Calculated properties

With optB88-vdW on rev-vdW-DF2 geometries, we obtain for an ordered monolayer of the amine C12H27N (R-NH2 → RNH2*, R = dodecyl) on bare rutile TiO2(110) (2-molecule cell, 5.23 molecules/nm²) (remark: this kind of calculation missed its lab check; sensitive to the slab's thickness; such changes were mostly too negative; not every molecule is bonded to the surface) a surface-dipole contribution to the work function change on coating (vacuum-level step, no band bending) of -1.78 eV. Calculations on an ordered monolayer of the thiol C11H24OS (R-SH → RS* + ½ H2, R = 11-hydroxyundecyl) on pristine (111) facet of Au (2-molecule cell, 3.92 molecules/nm²) with r2SCAN+rVV10 on rev-vdW-DF2 geometries (remark: this kind of calculation missed its lab check; without the metal adatoms that real thiolates bind; such changes were mostly too negative; without the herringbone reconstruction) yield a work function change upon coating of -1.10 eV. With BEEF-vdW on rev-vdW-DF2 geometries, we obtain for an ordered monolayer of the phosphonic acid C8H19O3P (R-PO(OH)2 → RPO3* + H2, R = octyl) on pristine (111) facet of Al (2-molecule cell, 4.15 molecules/nm²) (remark: this kind of calculation missed its lab check; such changes were mostly too negative; a thicker slab binds a little more weakly) a work function change upon coating of -1.00 eV. With rev-vdW-DF2, we obtain for an ordered monolayer of the carboxylic acid C9H18O2 (R-COOH → RCOO* + H*, R = octyl, H* on a surface anion) on bare (001) surface of the monoclinic polymorph of ZrO2 (1-molecule cell, 3.73 molecules/nm²) (remark: this kind of calculation missed its lab check; such changes were mostly too negative; the surface may rebuild to a lower form; includes a rearrangement of the surface) a surface-dipole contribution to the work function change on coating (vacuum-level step, no band bending) of -1.66 eV.